DFT results

Compound  Symmetry  Case  Theory  Remark  Result  experiment
strontium aluminum niobate  C2/m, #12  constrained to the Sr2TiNbO6 lattice  HSE06  -  computed direct gap Eg,dir 4.463 eV  -
Li4Zn3  P6/mmm  -  PET-OMAD-S (machine-learned potential)  -  Hill shear modulus 18.24 GPa; VRH-averaged elastic modulus E 46.92 GPa; total energy with respect to the I4/mmm structure -40.94 meV atom⁻¹; isotropic Poisson ratio (VRH) 0.286  -
Cl6 Li2 Re1  P-31m, #162  -  r2SCAN  not the ground state  magnetization M 0.33 μ_B/atom  -
Al1 Br1 F1  P-1, #2  -  LDA  -  computed direct gap Eg,dir 3.113 eV  -
C6H12  P21/c, #14  under an applied pressure of 2 GPa  non-SCC DFTB+LJ (tight binding)  doubtful  electron effective mass 7.12 m₀  -
Ga1 Pu3  P4mm, #99  -  PBEsol  -  mean atomic volume 19.4 A^3/atom  -
Cr3 Mo3 Si2  R-3, #148  under an applied pressure of 2.5 GPa  OFR2  -  mean atomic volume 12.7 A^3/atom  -
NaNbWO6  P-421m  +1% biaxial strain in the (001) plane, other dimensions held  evGW0@r²SCAN  -  computed direct gap Eg,dir 4.148 eV  -
Mn2 Nb5 Ta5  Pmm2, #25  Pmm2 site ordering, fraction of unlike pairs = 41%  optB88-vdW  doubtful: it includes the strain energy of another functional's geometry  ΔE relative to the Pmmm configuration -2.917 meV atom⁻¹  -
Ta2TiWCo8  P-4m2  at 2 GPa  r2SCAN  -  lattice parameter along the a axis 4.734 angstrom; unit-cell edge length c 6.689 angstrom; D_calc 11.80 g/cm^3; mean distance to the closest neighbouring atom 2.484 angstrom; distance from cobalt to the closest atom in its first coordination shell 2.354 angstrom; largest Co–ligand distance in the first coordination shell 2.380 angstrom  -
C18H10Br2N2O4  P21/c  at 2 GPa  r²SCAN+D3(BJ)  doubtful: the cell's symmetry or starting geometry may have kept it from a lower structure  distance from oxygen to the closest atom in its first coordination shell 1.235 angstrom; largest O–ligand distance in the first coordination shell 1.257 angstrom  -
silica  P21/c, #14  ε_biax = -3% in the (001) plane, all other strains zero  PBEsol  -  lowest zone-center optical phonon frequency (negative if imaginary) -32.34 cm⁻¹; one-third of the trace of the high-frequency dielectric tensor 2.193; directionally averaged long-wavelength refractive index 1.481  unstrained SiO2 (amorphous): electronic permittivity 2.1; unstrained SiO2 (amorphous, fused silica): refractive index 1.459 (fiber)
Si3 V1 W4  I4/mcm, #140  -  r2SCAN  -  mean atomic volume 13.9 A^3/atom  -
In4GaPSb4  R3m  -  PBEsol  -  electronic density of states near the Fermi level (within about 0.2 eV) 0.092 states/eV per atom; Hill shear modulus 20.58 GPa; VRH-averaged elastic modulus E 53.72 GPa; elastic stiffness coefficient c11 73.42 GPa; elastic stiffness coefficient c12 32.45 GPa; elastic stiffness coefficient c13 28.60 GPa  -
Br6 Fe1 Na1 Rb2  Fm-3m, #225  -  mBEEF  not the ground state  magnetization M 0.50 μ_B/atom  -
Ba2 Cr1 O6 U1  Fm-3m, #225  -  r2SCAN  -  bulk modulus K 152 GPa  -